crystal; space group; system; functional; result
Cd3 Pr2 Sb4; Cmcm; non-spin-polarized; r²SCAN+rVV10; formation energy -0.64 eV per atom
Fe4 Mo1 Sn1 Ti2; P4/mmm; -; DFT (r2SCAN); "shear modulus 79 GPa; Young's modulus 197 GPa"
WMo2O7; P212121; -; r²SCAN+rVV10; volume 11.3 Å³ per atom
Pt5 Sc1 V4; P4/m; -; DFT-PBEsol; bulk modulus 235 GPa